Calculated properties

With r2SCAN+rVV10, we obtain for a random substitutional alloy of PbxMg1−xS (x = 0.255) (Fm-3m, no. 225) a formation energy of -1.35 eV/atom.